low-density amorphous structure of InGaZnO<sub>4</sub> at 5.53 grams per cubic centimetre, O atom (bonded to 1 In, 1 Ga and 2 Zn; 2.64 Å from the defect) at an O vacancy holding two H (charge +2; as one H on metal and a hydroxyl; the missing O was bonded to 2 In and 1 Zn; nearest metals In at 2.1 Å, In at 2.1 Å, Zn at 2.6 Å, Zn at 3.6 Å and Zn at 3.6 Å); HSE06 on r²SCAN geometries (remark: such values missed their lab check; a learned potential made the glass); quadrupole coupling C_Q of ¹⁷O 2.54 MHz
amorphous 1:2:1 indium-gallium-zinc oxide, O atom (bonded to 3 Ga; 2.84 Å from the defect) at an O vacancy (charge 0; the missing O was bonded to 2 Ga and 1 Zn; nearest metals Zn at 1.6 Å, Ga at 1.6 Å, Ga at 1.6 Å, Ga at 3.1 Å and Ga at 3.3 Å); LAK on r²SCAN geometries (remark: such values missed their lab check; a learned potential made the glass); quadrupole coupling C_Q of ¹⁷O -3.56 MHz
amorphous 4:2:3 indium-gallium-zinc oxide, O atom (bonded to 2 In and 2 Zn; to 2 In and 1 Zn without the defect; 2.73 Å from the defect) at interstitial H (charge -1; as H on metal; nearest metals Zn at 1.6 Å, In at 1.9 Å, In at 2.4 Å, In at 3.1 Å and In at 3.2 Å); HSE06 on r²SCAN geometries (remark: such values missed their lab check; a learned potential made the glass; usually not the lowest form at this charge; includes a lasting rearrangement of the glass); quadrupole coupling C_Q of ¹⁷O 2.06 MHz
amorphous 1:3:2 indium-gallium-zinc oxide, O atom (bonded to 2 Ga and 1 Zn at 1.83 to 2.21 Å), undefected host, quenched structure no. 2; r²SCAN with semicore states (remark: such values missed their lab check; a learned potential made the glass); quadrupole coupling C_Q of ¹⁷O 4.46 MHz
amorphous 5:1:6 indium-gallium-zinc oxide, O atom (bonded to 1 In and 3 Zn; 2.41 Å from the defect) at interstitial H (charge +1; as a hydroxyl; nearest metals Zn at 2.2 Å, Zn at 2.3 Å, Zn at 2.4 Å, In at 2.8 Å and In at 2.9 Å); HSE06 on r²SCAN geometries (remark: such values missed their lab check; a learned potential made the glass; the sign means little, as η is near 1); quadrupole coupling C_Q of ¹⁷O 1.70 MHz
amorphous 1:1:2 indium-gallium-zinc oxide, O atom (bonded to 2 In, 1 Ga and 1 Zn; 2.94 Å from the defect) at interstitial H (charge -1; as H on metal; nearest metals Zn at 1.7 Å, In at 2.1 Å, Zn at 2.3 Å, Ga at 2.6 Å and In at 3.2 Å); LAK on r²SCAN geometries (remark: such values missed their lab check; a learned potential made the glass; usually not the lowest form at this charge); quadrupole coupling C_Q of ¹⁷O 2.55 MHz
a-Ga-Zn-O (cation ratio Ga:Zn = 1:1), O atom (bonded to 2 Ga; 2.80 Å from the defect) at an O vacancy holding one H (charge -1; as H on metal; the missing O was bonded to 1 Ga and 3 Zn; nearest metals Ga at 1.5 Å, Zn at 1.7 Å, Zn at 1.8 Å, Zn at 2.0 Å and Ga at 3.3 Å); r²SCAN (remark: such values missed their lab check; a learned potential made the glass; metals trap two of the electrons, and in HSE06 such forms are almost never as stable as charge +1; the sign means little, as η is near 1); quadrupole coupling C_Q of ¹⁷O 4.18 MHz; field-gradient asymmetry η 0.96
a-In-Ga-O (cation ratio In:Ga = 1:5), O atom (bonded to 3 Ga; 3.63 Å from the defect) at interstitial H (charge -1; as a hydroxyl; nearest metals Ga at 2.6 Å, Ga at 2.6 Å, Ga at 2.7 Å, Ga at 2.8 Å and Ga at 2.8 Å); LAK on r²SCAN geometries (remark: such values missed their lab check; a learned potential made the glass; metals trap two of the electrons, and in HSE06 such forms are almost never as stable as charge +1; includes a lasting rearrangement of the glass); quadrupole coupling C_Q of ¹⁷O 5.13 MHz
amorphous 2:2:1 indium-gallium-zinc oxide, O atom (bonded to 2 Ga and 1 Zn at 1.83 to 1.93 Å), undefected host, quenched structure no. 6; r²SCAN (remark: such values missed their lab check; a learned potential made the glass); quadrupole coupling C_Q of ¹⁷O 5.78 MHz; field-gradient asymmetry η 0.53
a-In-Zn-O (cation ratio In:Zn = 1:2), O atom (bonded to 1 In and 3 Zn; 3.10 Å from the defect) at an O vacancy (charge 0; the missing O was bonded to 1 In and 3 Zn; nearest metals In at 1.9 Å, Zn at 2.0 Å, Zn at 2.5 Å, Zn at 2.6 Å and Zn at 3.3 Å); r²SCAN (remark: such values missed their lab check; a learned potential made the glass; the structure isn't a minimum in HSE06; includes a lasting rearrangement of the glass); quadrupole coupling C_Q of ¹⁷O 2.80 MHz; field-gradient asymmetry η 0.83
amorphous 1:1:4 indium-gallium-zinc oxide, O atom (bonded to 4 Zn; 3.17 Å from the defect) at interstitial H (charge +1; as a hydroxyl; nearest metals Zn at 2.3 Å, Zn at 2.4 Å, Zn at 2.4 Å, In at 2.5 Å and Zn at 2.6 Å); HSE06 on r²SCAN geometries (remark: such values missed their lab check; a learned potential made the glass; includes a lasting rearrangement of the glass; the sign means little, as η is near 1); quadrupole coupling C_Q of ¹⁷O -2.35 MHz
amorphous In-Ga oxide (In:Ga = 3:1), O atom (bonded to 1 In and 2 Ga; 3.44 Å from the defect) at an O vacancy holding one H (charge +1; as H on metal; the missing O was bonded to 1 In and 2 Ga; nearest metals Ga at 1.8 Å, Ga at 2.2 Å, In at 2.3 Å, In at 3.2 Å and Ga at 3.2 Å); r²SCAN (remark: such values missed their lab check; a learned potential made the glass); quadrupole coupling C_Q of ¹⁷O 6.15 MHz; field-gradient asymmetry η 0.21
amorphous In-Ga-Zn oxide (In:Ga:Zn = 2:1:1), O atom (bonded to 1 In, 1 Ga and 1 Zn; 2.60 Å from the defect) at interstitial H (charge +1; as a hydroxyl; nearest metals Ga at 2.4 Å, In at 2.7 Å, In at 2.8 Å, Ga at 2.9 Å and Zn at 3.0 Å); HSE06 on r²SCAN geometries (remark: such values missed their lab check; a learned potential made the glass); quadrupole coupling C_Q of ¹⁷O 5.96 MHz
In<sub>2</sub>O<sub>3</sub> in the amorphous state, O atom (neighbours In at 2.13 Å (which has 6 O), In at 2.15 Å (5 O), In at 2.18 Å (6 O), In at 2.43 Å (5 O); 3.04 Å from the defect) at an O vacancy (charge +2; the missing O was bonded to 3 In; nearest metals In at 2.1 Å, In at 2.5 Å, In at 3.3 Å, In at 3.4 Å and In at 3.5 Å); HSE06 on r²SCAN geometries (remark: such values missed their lab check; a learned potential made the glass; includes a lasting rearrangement of the glass; the sign means little, as η is near 1); quadrupole coupling C_Q of ¹⁷O -1.88 MHz; field-gradient asymmetry η 0.92
amorphous 4:1:1 indium-gallium-zinc oxide, O atom (bonded to 3 In at 2.04 to 2.17 Å), undefected host, quenched structure no. 3; r²SCAN with semicore states (remark: such values missed their lab check; a learned potential made the glass; the sign means little, as η is near 1); quadrupole coupling C_Q of ¹⁷O -4.12 MHz
a-Ga-Zn-O (cation ratio Ga:Zn = 5:1), O atom (bonded to 3 Ga; 3.43 Å from the defect) at interstitial H (charge -1; as a hydroxyl; nearest metals Ga at 2.3 Å, Zn at 2.8 Å, Ga at 3.0 Å, Ga at 3.1 Å and Ga at 3.1 Å); r²SCAN (remark: such values missed their lab check; a learned potential made the glass; metals trap two of the electrons, and in HSE06 such forms are almost never as stable as charge +1; the sign means little, as η is near 1); quadrupole coupling C_Q of ¹⁷O 4.12 MHz; field-gradient asymmetry η 0.94
amorphous 2:1:2 indium-gallium-zinc oxide, O atom (bonded to 1 In and 3 Zn; 3.80 Å from the defect) at interstitial H (charge +1; as a hydroxyl; nearest metals Ga at 2.4 Å, In at 2.4 Å, In at 2.7 Å, Zn at 2.8 Å and Zn at 3.0 Å); r²SCAN (remark: such values missed their lab check; a learned potential made the glass); quadrupole coupling C_Q of ¹⁷O 2.66 MHz; field-gradient asymmetry η 0.77
amorphous In-Ga-Zn oxide (In:Ga:Zn = 5:1:3), O atom (bonded to 4 In; 3.05 Å from the defect) at an O vacancy holding one H (charge +1; as H on metal; the missing O was bonded to 3 In and 1 Zn; nearest metals In at 2.0 Å, In at 2.4 Å, In at 2.5 Å, Zn at 2.9 Å and In at 3.4 Å); HSE06 on r²SCAN geometries (remark: such values missed their lab check; a learned potential made the glass; the structure isn't a minimum in HSE06); quadrupole coupling C_Q of ¹⁷O 3.36 MHz
a-Ga-Zn-O (cation ratio Ga:Zn = 2:1), O atom (bonded to 2 Ga and 1 Zn at 1.87 to 1.90 Å), undefected host, quenched structure no. 2; r²SCAN (remark: such values missed their lab check; a learned potential made the glass); quadrupole coupling C_Q of ¹⁷O 4.95 MHz; field-gradient asymmetry η 0.48
amorphous In-Ga-Zn oxide (In:Ga:Zn = 2:1:3), O atom (bonded to 1 In, 1 Ga and 2 Zn at 1.88 to 2.17 Å), defect-free, quenched sample 2; r²SCAN with semicore states (remark: such values missed their lab check; a learned potential made the glass); quadrupole coupling C_Q of ¹⁷O -4.12 MHz
a-Ga-Zn-O (cation ratio Ga:Zn = 1:5), O atom (bonded to 4 Zn; 3.13 Å from the defect) at an O vacancy holding two H (charge 0; as two H on metals; the missing O was bonded to 4 Zn; nearest metals Zn at 1.7 Å, Zn at 1.8 Å, Zn at 2.8 Å, Zn at 2.9 Å and Zn at 3.7 Å); HSE06 on r²SCAN geometries (remark: such values missed their lab check; a learned potential made the glass); quadrupole coupling C_Q of ¹⁷O 1.87 MHz
amorphous 3:1:2 indium-gallium-zinc oxide, O atom (bonded to 3 In and 1 Zn; 3.17 Å from the defect) at interstitial H (charge -1; as H on metal; nearest metals In at 1.8 Å, In at 2.1 Å, Zn at 2.6 Å, Ga at 3.1 Å and In at 3.2 Å); r²SCAN (remark: such values missed their lab check; a learned potential made the glass; usually not the lowest form at this charge); quadrupole coupling C_Q of ¹⁷O -2.18 MHz; field-gradient asymmetry η 0.79
amorphous 3:1:1 indium-gallium-zinc oxide, O atom (bonded to 2 In and 1 Ga; 3.91 Å from the defect) at an O vacancy holding one H (charge -1; as H on metal; the missing O was bonded to 2 In and 1 Zn; nearest metals Ga at 1.1 Å, Zn at 1.8 Å, Zn at 2.0 Å, In at 3.3 Å and Zn at 3.4 Å); r²SCAN (remark: such values missed their lab check; a learned potential made the glass; it may ionize in a larger cell; metals trap two of the electrons, and in HSE06 such forms are almost never as stable as charge +1); quadrupole coupling C_Q of ¹⁷O 5.46 MHz; field-gradient asymmetry η 0.12
amorphous 1:3:6 indium-gallium-zinc oxide, O atom (bonded to 1 In, 1 Ga and 2 Zn; 1.85 Å from the defect) at interstitial H (charge -1; as a hydroxyl; nearest metals Zn at 2.4 Å, Zn at 2.4 Å, Zn at 2.6 Å, Zn at 2.7 Å and In at 2.7 Å); r²SCAN (remark: such values missed their lab check; a learned potential made the glass; it may ionize in a larger cell; metals trap two of the electrons, and in HSE06 such forms are almost never as stable as charge +1); quadrupole coupling C_Q of ¹⁷O -2.61 MHz; field-gradient asymmetry η 0.51